{"formula": "SrTl2Po2", "sg": "R-3m, rhombohedral", "xc": "r²SCAN shifted to the HSE06 gap + SOC", "long-wavelength refractive index": 3.59, "ε_∞": 12.9, "index of refraction at 589 nm": 4.14, "long-wavelength Δn": 0.398, "Δn(589 nm)": 0.150, "E_onset (direct absorption, α = 1/μm) [eV]": 0.94}
{"formula": "Ba4GeP4", "sg": "P42/nmc", "xc": "r²SCAN+rVV10 shifted to the HSE06 gap", "long-wavelength refractive index": 2.87, "ε_∞": 8.25, "index of refraction at 589 nm": 3.26, "long-wavelength Δn": 0.039, "Δn(589 nm)": 0.150, "E_onset (direct absorption, α = 1/μm) [eV]": 1.43}
{"formula": "Sr2YMoO6", "sg": "P21/c, monoclinic", "xc": "r²SCAN+U shifted to the HSE06 gap", "long-wavelength refractive index": 2.18, "ε_∞": 4.74, "index of refraction at 589 nm": 1.71, "long-wavelength Δn": 0.040, "Δn(589 nm)": 0.491, "E_onset (direct absorption, α = 1/μm) [eV]": 1.81}
{"formula": "CsCdInCl6", "sg": "P312, trigonal", "xc": "r²SCAN+rVV10 shifted to the HSE06 gap", "long-wavelength refractive index": 1.67, "ε_∞": 2.80, "index of refraction at 589 nm": 1.70, "long-wavelength Δn": 0.004, "Δn(589 nm)": 0.005, "ν_d": 39}
{"formula": "NaLiNpF6", "sg": "P-31c, trigonal", "xc": "r²SCAN shifted to the HSE06 gap", "long-wavelength refractive index": 1.48, "ε_∞": 2.19, "index of refraction at 589 nm": 1.49, "long-wavelength Δn": 0.042, "Δn(589 nm)": 0.044, "ν_d": 75}
{"formula": "NaIrF6", "sg": "R-3, rhombohedral", "xc": "r²SCAN shifted to the HSE06 gap", "long-wavelength refractive index": 1.64, "ε_∞": 2.68, "index of refraction at 589 nm": 1.18, "long-wavelength Δn": 0.027, "Δn(589 nm)": 0.918, "E_onset (direct absorption, α = 1/μm) [eV]": 1.99}
{"formula": "Sr3MgTa2O9 (strontium magnesium tantalate)", "sg": "P-3m1, trigonal", "xc": "r²SCAN shifted to the HSE06 gap", "long-wavelength refractive index": 1.98, "ε_∞": 3.91, "index of refraction at 589 nm": 2.02, "long-wavelength Δn": 0.017, "Δn(589 nm)": 0.019, "ν_d": 37}
{"formula": "K4BiTa3O12", "sg": "Im-3m, cubic", "xc": "r²SCAN shifted to the HSE06 gap", "long-wavelength refractive index": 2.10, "ε_∞": 4.39, "index of refraction at 589 nm": 2.17, "E_onset (direct absorption, α = 1/μm) [eV]": 3.40, "computed onset energy in excess of the band gap E_g [eV]": 1.09, "E_onset (direct absorption, α = 10/μm) [eV]": 4.20}